DFT results

compound, case, theory, remark, result
bare (0001)-oriented titanium surface, "ordered monolayer of the amine C12H27N (R-NH2 → RNH2*, R = dodecyl)", optB88-vdW on rev-vdW-DF2 geometries, "not checked against measurements; r2SCAN+rVV10's magnetism here may be an artefact; a small difference, which magnifies errors; at one density or more, without spin, though the layer may be magnetic", differential reaction energy per molecule from 3.85 to 4.49 molecules/nm² (negative = favorable) -2.1 eV; differential reaction energy per molecule from 4.49 to 5.39 molecules/nm² (negative = favorable) -1.7 eV
"bare tetragonal SrTiO3(001), SrO-ended", "ordered monolayer of the amine C4H11N (R-NH2 → RNH2*, R = butyl)", r2SCAN+rVV10 on rev-vdW-DF2 geometries, "not checked against measurements; a small difference, which magnifies errors", differential reaction energy per molecule from 3.30 to 4.95 molecules/nm² (negative = favorable) -1.0 eV
"ZrO2(001) (monoclinic, clean surface)", "ordered monolayer of the carboxylic acid C5H10O2 (R-COOH → RCOO* + H*, R = butyl, H* on a surface anion)", BEEF-vdW on rev-vdW-DF2 geometries, "not checked against measurements; the surface may rebuild to a lower form; a small difference, which magnifies errors; at one density or more, includes a rearrangement of the surface", differential reaction energy per molecule from 2.48 to 3.73 molecules/nm² (negative = favorable) -1.0 eV
"hydroxylated rutile SnO2(110), with 4.7 terminal OH and 4.7 bridging OH per nm²", "ordered monolayer of the aminosilane C10H17NSi (O-H* + R-SiMe2(NMe2) → O-SiMe2R* + HNMe2, R = phenyl)", optB88-vdW on rev-vdW-DF2 geometries, "not checked against measurements; sensitive to the slab's thickness; a small difference, which magnifies errors", differential reaction energy per molecule from 2.33 to 3.11 molecules/nm² (negative = favorable) 1.0 eV
bare (110)-oriented RuO2 surface, "ordered monolayer of the phosphonic acid C4H11O3P (R-PO(OH)2 → RPO3H* + H*, R = butyl, H* on a surface anion)", rev-vdW-DF2, "not checked against measurements; r2SCAN+rVV10's magnetism here may be an artefact; a small difference, which magnifies errors; at one density or more, a proton has passed between the heads, so the equation gives their average form; at one density or more, without spin, though the layer may be magnetic", differential reaction energy per molecule from 2.55 to 3.40 molecules/nm² (negative = favorable) -1.6 eV
bare W(110), "ordered monolayer of the alcohol C10H5F17O (R-OH → RO* + ½ H2, R = 1H,1H,2H,2H-perfluorodecyl)", BEEF-vdW on rev-vdW-DF2 geometries, "not checked against measurements; a small difference, which magnifies errors", differential reaction energy per molecule from 2.36 to 2.83 molecules/nm² (negative = favorable) -2.4 eV; differential reaction energy per molecule from 2.83 to 3.54 molecules/nm² (negative = favorable) -1.7 eV
bare (0001)-oriented rhenium surface, "ordered monolayer of the carboxylic acid C9H18O2 (R-COOH → RCOO* + ½ H2, R = octyl)", BEEF-vdW on rev-vdW-DF2 geometries, "not checked against measurements; a small difference, which magnifies errors", differential reaction energy per molecule from 3.81 to 4.36 molecules/nm² (negative = favorable) -2.0 eV; differential reaction energy per molecule from 4.36 to 5.08 molecules/nm² (negative = favorable) -1.5 eV
"Si(111), with one OH on each top Si atom", "ordered monolayer of the aminosilane C22H49NSi (O-H* + R-SiMe2(NMe2) → O-SiMe2R* + HNMe2, R = octadecyl)", BEEF-vdW on rev-vdW-DF2 geometries, "not checked against measurements; a small difference, which magnifies errors", differential reaction energy per molecule from 2.23 to 2.61 molecules/nm² (negative = favorable) -1.4 eV; differential reaction energy per molecule from 2.61 to 3.13 molecules/nm² (negative = favorable) 1.3 eV
bare (111)-oriented nickel surface, "ordered monolayer of the carboxylic acid C11H5F17O2 (R-COOH → RCOO* + ½ H2, R = 1H,1H,2H,2H-perfluorodecyl)", BEEF-vdW on rev-vdW-DF2 geometries, "not checked against measurements; a small difference, which magnifies errors", differential reaction energy per molecule from 2.40 to 2.75 molecules/nm² (negative = favorable) -1.5 eV; differential reaction energy per molecule from 2.75 to 3.21 molecules/nm² (negative = favorable) -2.0 eV
"hexagonal La2O3, clean (0001) surface", "ordered monolayer of the carboxylic acid C19H38O2 (R-COOH → RCOO* + H*, R = octadecyl, H* on a surface anion)", optB88-vdW on rev-vdW-DF2 geometries, "not checked against measurements; a small difference, which magnifies errors; at one density or more, includes a rearrangement of the surface", differential reaction energy per molecule from 2.99 to 3.74 molecules/nm² (negative = favorable) -4.7 eV; differential reaction energy per molecule from 3.74 to 4.99 molecules/nm² (negative = favorable) -1.9 eV
bare (100)-oriented copper surface, "ordered monolayer of the phosphonic acid C11H26NO3P (R-PO(OH)2 → RPO3H* + ½ H2, R = 11-aminoundecyl)", BEEF-vdW on rev-vdW-DF2 geometries, "not checked against measurements; a small difference, which magnifies errors", differential reaction energy per molecule from 3.94 to 4.51 molecules/nm² (negative = favorable) -2.6 eV
bare (111)-oriented platinum surface, "ordered monolayer of the phosphonic acid C12H27O3P (R-PO(OH)2 → RPO3H* + ½ H2, R = dodecyl)", r2SCAN+rVV10 on rev-vdW-DF2 geometries, "not checked against measurements; a small difference, which magnifies errors; at one density or more, includes a rearrangement of the surface", differential reaction energy per molecule from 4.28 to 5.00 molecules/nm² (negative = favorable) -2.3 eV
bare Nb(110), "ordered monolayer of the amine C12H27N (R-NH2 → RNH2*, R = dodecyl)", optB88-vdW on rev-vdW-DF2 geometries, "not checked against measurements; a small difference, which magnifies errors", differential reaction energy per molecule from 3.72 to 4.34 molecules/nm² (negative = favorable) -1.8 eV; differential reaction energy per molecule from 4.34 to 5.21 molecules/nm² (negative = favorable) -2.2 eV
"clean (001) surface of tetragonal, β-Mo2N-structured W2N", "ordered monolayer of the carboxylic acid C5H10O2 (R-COOH → RCOO* + ½ H2, R = butyl)", r2SCAN+rVV10 on rev-vdW-DF2 geometries, "not checked against measurements; the uncoated surface has a lower, rebuilt form; a small difference, which magnifies errors", differential reaction energy per molecule from 3.64 to 5.46 molecules/nm² (negative = favorable) -3.4 eV
clean Ta-terminated θ-TaN(0001), "ordered monolayer of the phosphonic acid C10H6F17O3P (R-PO(OH)2 → RPO3H* + ½ H2, R = 1H,1H,2H,2H-perfluorodecyl)", optB88-vdW on rev-vdW-DF2 geometries, "not checked against measurements; the uncoated surface has a lower, rebuilt form; a small difference, which magnifies errors; at one density or more, a packing that reacted further is lower, so the layer may not last", differential reaction energy per molecule from 2.69 to 3.36 molecules/nm² (negative = favorable) -3.8 eV
"bare WC(0001), ending in W", "ordered monolayer of the phosphonic acid C12H27O3P (R-PO(OH)2 → RPO3H* + ½ H2, R = dodecyl)", BEEF-vdW on rev-vdW-DF2 geometries, "not checked against measurements; a small difference, which magnifies errors", differential reaction energy per molecule from 3.42 to 3.90 molecules/nm² (negative = favorable) -3.7 eV; differential reaction energy per molecule from 3.90 to 4.55 molecules/nm² (negative = favorable) -3.6 eV